Formula; Symmetry; Case; Theory; Remark; Result; lab value
ZnSiN₂ (zinc silicon nitride); #156; (112̄0)-oriented surface, slab thickness = 7.6 Å; revPBE+D3(BJ); -; calculated band gap 1.2 eV; -
SnSiC₂; #156; neutral tin vacancy (V_Sn) (site 3 of 3), 36-atom supercell; DFT-PBEsol; doubtful: the moment doesn't fit the electron count, so bands are partly filled on this k-mesh; "net spin moment of the cell 2.248 μB; largest spin moment on one atom 0.353 μB"; -
TaTi₃Si₄; #47; neutral titanium vacancy (V_Ti) (site 1 of 3), 32-site supercell, all Δμ = 0 relative to the elemental phases; DFT-r2SCAN; doubtful: it includes the strain energy of another functional's geometry; formation energy 1.9 eV; -
Sr4Bi3; I-43d; -; BLYP; doubtful; density of states within about 0.4 eV of the Fermi level 0.579 states/eV per atom; -
4H-SnS2; P63mc; sheet, 2 layers; PET-OMat-S+D3(BJ) (machine-learned potential); -; cleavage energy 0.3 J/m2; -
HfZrSi₂C₄; #8; -; PET-MAD-S 1.6 (machine-learned potential); -; "transverse speed of sound in a polycrystal 3.132 km/s; elastic Debye temperature 449.6 K"; -
SnSi₂Ge; #156; -; DFT-r2SCAN; -; volume 24 Å³/atom; -
CdHgBe₂S₄; #156; (112̄0)-oriented surface, slab thickness = 9.3 Å; PBE+D3(BJ); doubtful: it includes the strain energy of another functional's geometry; surface energy 0.2 J/m2; -
Ga₃Al₃PAs₅; #156; -; DFT-PBE; -; "lattice constant a 4.020 Å; lattice constant c 19.86 Å"; -
Ti₄Al₂CN; #164; (112̄0)-oriented surface, slab thickness = 6.1 Å; DFT-PBE; -; "mean distance to the nearest neighbour 2.198 Å; distance between the film's outermost nuclei 4.492 Å; shortest distance between two atoms 1.937 Å"; -
Ga₅As₃Sb₂; #8; neutral arsenic vacancy (V_As) (site 1 of 3), 30-site supercell, all Δμ = 0 relative to the elemental phases; DFT-PBEsol; doubtful; formation energy 2.9 eV; -
C₂Si; #156; (112̄0)-oriented surface, slab thickness = 4.4 Å; DFT-r2SCAN; -; ionization potential 5.0 eV; -
Ba₂SrCaTi₄O₁₂; #44; -; MACE-MPA-0 (machine-learned potential); doubtful: the cell and its end members may not have kept one structure; energy of mixing from BaSrTi2O6 and BaCaTi2O6 in the Cm structure 1.146 meV/atom; -
HfTaN2; P-6m2; (11-20) surface, 4.5 Å film; DFT-r2SCAN; -; density of states within about 0.2 eV of the Fermi level 0.643 states/eV per atom; -
TaNb3N4; Imm2; Bi substituting for Nb (site 2 of 2), 16.7% Bi; optB88-vdW; doubtful: the average over energy may be far from the value at the Fermi level itself, and can even change the other way; density of states within about 0.4 eV of the Fermi level 0.247 states/eV per atom; -
AlInGa₂O₆; #146; -; DFT-r2SCAN; doubtful; hole mass (harmonic mean over directions) 1.602 m_e; -
Al₅P₃As₂; #44; (100)-oriented surface, slab thickness = 7.9 Å; DFT-PBE; -; surface energy 0.8 J/m2; -
Mo₂SSe₃; #156; neutral fluorine interstitial (Fᵢ), 24-site supercell, all Δμ = 0 relative to the elemental phases; DFT (LDA); doubtful: it includes the strain energy of another functional's geometry; formation energy -0.8 eV; -
MnVC₂; #187; -; DFT-PBEsol; doubtful; mean Fermi velocity 2.388 10⁵ m/s; -
RuRhAl; #107; neutral antisite rhodium on the ruthenium sublattice (Rh_Ru), 27-atom supercell; DFT-PBE; -; density of states within about 0.4 eV of the Fermi level 1.194 states/eV per atom; -
SiO₂ (silicon(IV) oxide); #5; substitutional antimony impurity at the silicon site (Sb_Si) (site 3 of 3), on 1 of 8 sublattice sites; DFT-PBE; -; "net spin moment of the cell 1 μB; largest spin moment on one atom 0.194 μB"; -
NaScZn₄N₄; #10; -; DFT-PBEsol; -; "hole mass (harmonic mean over directions) 0.328 m_e; shear modulus (Hill average) 81.53 GPa; Young's modulus (Hill average) 202.6 GPa; Poisson's ratio (Hill average) 0.242; longitudinal speed of sound in a polycrystal 6.488 km/s"; -
NiAl₂; #164; (112̄0)-oriented surface, slab thickness = 5.6 Å; DFT-PBEsol; -; calculated band gap 0.0 eV; -
KNa₂AuO₂; #58; -; DFT-PBE; -; "calculated widest gap near the Fermi level 2.015 eV; calculated gap between filled and empty levels 2.015 eV"; -
TiO₂ (titanium(IV) oxide); #62; (010)-oriented surface, slab thickness = 5.7 Å; PBE+U; -; ionization potential 7.7 eV; TiO2 (anatase, I41/amd): ionisation energy 7.3 eV (valence band maximum relative to vacuum)
TeSe₃; #152; -; PBE+D3(BJ); -; "elastic constant C44 34.34 GPa; energy of mixing from Te and Se in the P3121 structure 9.784 meV/atom; Poisson's ratio (Hill average) 0.264; longitudinal speed of sound in a polycrystal 2.962 km/s; transverse speed of sound in a polycrystal 1.677 km/s; elastic Debye temperature 186.2 K"; -
CaBeZnGe₂; #129; (100)-oriented surface, slab thickness = 8.1 Å; DFT-PBE; -; work function 3.9 eV; -
Ta₄Nb₂AsPC₄; #8; -; LAK; doubtful: it includes the strain energy of another functional's geometry; energy of mixing from Ta2NbPC2 and Ta2NbAsC2 in the Pm structure -1.289 meV/atom; -
In₂GaAlAs₄; #111; neutral antisite aluminum on the indium sublattice (Al_In), 32-atom supercell; PBE0@PBE; -; "calculated widest gap near the Fermi level 1.287 eV; calculated gap between filled and empty levels 1.287 eV"; -
ZrTa₄C₅; #166; neutral carbon vacancy (V_C) (site 2 of 3), 40-site supercell, all Δμ = 0 relative to the elemental phases; r2SCAN+SOC; doubtful: it includes the strain energy of another functional's geometry; formation energy 1.3 eV; -
vacancy-ordered double perovskite Cs2PtBr6; Fm-3m; (110) surface, 3.8 Å film; PBE0@PBE; -; electron affinity 3.8 eV; -
LaCuOS; P-6m2; -; DFT-PBE; -; "lattice constant a 4.015 Å; lattice constant c 5.881 Å; density 5.065 g/cm³; mean distance to the nearest neighbour 2.318 Å; shortest distance between two atoms 2.318 Å"; LaCuOS (P4/nmm): density 6.14 g/cm³ (measured density)